DFT (r2SCAN) predicts that the (001) surface of MgSnGe2O6 in C2/c (5.4 Å thick film) has an ionization potential of 6.4 eV.
DFT-LDA gives a sheet of ZrTi2SnSe8 in P2/m (1 layer) (remark: doubtful) a work function of 5.9 eV.
DFT (PBEsol) gives the (11-20) surface of Y4CuZn2Ga in R-3m (4.9 Å thick film) a surface energy of 1.2 J/m2.
SevenNet-0 (machine-learned potential) gives RuTlF6 in R-3m a volume of 17 Å³/atom.
PBEsol+DMFT predicts that a neutral Ta vacancy (site 2 of 2) in Ta2WVS8 in Pmm2 (24-atom cell) has a largest lasting moment of a d shell in the paramagnet of 0.511 μB and a largest instantaneous moment of a d shell of 1.795 μB.
TM predicts that the (110) surface of NiAgAl2 in P4/mmm (6.1 Å thick film) (remark: doubtful) has a density of states within about 0.2 eV of the Fermi level of 0.242 states/eV per atom.
DFT (PBEsol) gives CoPdNi5 in R3m a magnetic moment of 0.7 μB/atom.
DFT (PBEsol) predicts that the (001) surface of AgSn2Bi in Cmcm (8.5 Å film) has a mean distance to the nearest neighbour of 2.920 Å, a distance between the film's outermost nuclei of 7.072 Å and a shortest distance between two atoms of 2.848 Å.
PET-OMAD-S (machine-learned potential) gives In5N2PAs2 in R3m a shear modulus (Hill average) of 28.04 GPa, a Young's modulus (Hill average) of 74.49 GPa, an elastic constant C11 of 108.4 GPa, an elastic constant C12 of 52.16 GPa, an elastic constant C13 of 46.71 GPa and an elastic constant C33 of 146.8 GPa.
DFT (PBEsol) gives Ge substituting for Ga (site 3 of 4) in InGa4P4As in Imm2 (1 in 12) a substitution energy of 1.5 eV.
AM05 gives Pd10CdNi in C2/m (remark: doubtful: it includes the strain energy of another functional's geometry) an energy of mixing from Pd5Ni and Pd5Cd in the C2/m structure of 8.456 meV/atom.
DFT (PBEsol) gives the (11-20) surface of RbKCd2As2 in P-3m1 (9.0 Å thick film) a surface energy of 0.5 J/m2.
r2SCAN+rVV10 gives the (110) surface of TaMoNiAl in F-43m (6.5 Å thick film) a surface energy of 2.6 J/m2.
DFT (r2SCAN) predicts that Ga substituting for Zn (GaZn) in Sr2ZnIn2 in C2/m (1 out of 6) has a lattice constant a of 11.93 Å, a lattice constant b of 4.796 Å, a lattice constant c of 12.01 Å, a mean distance from the doped site to its 4 nearest neighbours of 2.876 Å and a change in volume per atom of -0.078 %.
r2SCAN+D3(BJ) gives a free-standing 2D crystal of rhombohedral As2Te3 (2 ML) a cleavage energy of 0.4 J/m2.
optPBE-vdW predicts that Zr5Cu3 in P4/mmm has a density of states within about 0.4 eV of the Fermi level of 0.859 states/eV per atom.
HISS predicts that neutral O in an interstitial position (O_i) in VMoIr6 in P-6m2 (24-atom host supercell) has a density of states within about 0.4 eV of the Fermi level of 0.357 states/eV per atom.
DFT (r2SCAN) predicts that the (100) surface of WCrB2 in I4_1md (6.0 Å thick film) has a density of states within about 0.2 eV of the Fermi level of 0.632 states/eV per atom.
DFT (r2SCAN) predicts that a neutral vacant Mo site (VMo) (next to 8 W) in TaW3Mo4 in Pmmm (supercell size: 32 atoms, reference: pure elements) has a formation energy of 3.8 eV.
DFT (PBEsol) gives Hg substituting for Ga (HgGa) in In3Ga2Te5 in C2/m (1 out of 6) a lattice constant a of 7.394 Å, a lattice constant b of 4.267 Å, a lattice constant c of 17.57 Å, a mean distance from the doped site to its 6 nearest neighbours of 3.025 Å and a change in volume per atom of 0.644 %.
PBEsol+D3 predicts that Ga substituting for Cd (GaCd) in Cu2CdSiS2Se2 in C2 (1 out of 4) has a calculated gap between filled and empty levels of 0.000 eV.
hybrid DFT (HSE06) gives the (001) surface of Mn5Co6Si in Immm (11.9 Å thick film) a magnetic moment of 2.2 μB/atom.
DFT (r2SCAN) predicts that a neutral Ti interstitial (Ti_i) in Ti5Te8 in C2/m (26-atom host supercell) has a largest shift of a host atom of 0.168 Å.
DFT (r2SCAN) predicts that NaLiBe2P2 in P-3m1 has a bulk modulus of 56 GPa.
DFT (r2SCAN) predicts that a neutral vacant Zr site (VZr) (8-fold site) in Zr5Pb3Te in P6_3/mcm (supercell size: 36 atoms, reference: pure elements) has a formation energy of 2.4 eV.
DFT (r2SCAN) predicts that Sb substituting for Sn (SbSn) in YRh2Sn in P6_3/mmc (1 out of 8) has a substitution energy of -0.3 eV.
hybrid DFT (HSE06) gives the (101) surface of AcZnAsO in P4/nmm (3.8 Å thick film) an ionization potential of 4.1 eV.
hybrid DFT (HSE06) gives Ba3Sr2CaPd3Ag3 in C2 a density of states within about 0.4 eV of the Fermi level of 0.432 states/eV per atom and an energy of mixing from BaSrPdAg and BaCaPdAg in the Amm2 structure of 1.270 meV/atom.
hybrid DFT (HSE06) predicts that the (100) surface of GeO2 in Pnma (9.7 Å thick film) has an ionization potential of 8.2 eV.
hybrid DFT (HSE06) gives the (001) surface of CoPS in P2_1/c (13.3 Å thick film) (remark: doubtful: it includes the strain energy of another functional's geometry) a surface energy of 1.1 J/m2.
r2SCAN+rVV10 gives Ca2Pt3Sn in R-3m a density of states within about 0.4 eV of the Fermi level of 0.419 states/eV per atom.
hybrid DFT (HSE06) gives Sb substituting for Se in CuAl2AsSe2 in I-4m2 (1 in 10) a calculated widest gap near the Fermi level of 0.787 eV, a calculated gap between filled and empty levels of 0.698 eV, a net spin moment of the cell of 1 μB and a largest spin moment on one atom of 0.331 μB.